formula  case  method  remark  result
zinc blende AlAs  Er atom occupying an Al lattice site (ErAl), with the pure elements as reservoirs  HSE  the guest's 4f shell is frozen; not checked against measurements  E_form (E_F at midgap) -0.11 eV; favored charge state for the Fermi level at the gap center 0.00 e; ΔE_f(q = 0) with the Fermi energy at the VBM -0.11 eV
A-La2O3  W at an interstitial site (W_i), with the pure elements as reservoirs  HSE  a lower state may be missing; a hybrid suits this metal reservoir poorly; not checked against measurements  E_form (E_F at midgap) 3.59 eV; favored charge state for the Fermi level at the gap center 4 e; ΔE_f(q = +4) with the Fermi energy at the VBM -6.96 eV; ΔE_f(q = +2) with the Fermi energy at the VBM -0.95 eV; ΔE_f(q = +1) with the Fermi energy at the VBM 2.49 eV; ΔE_f(q = 0) with the Fermi energy at the VBM 6.59 eV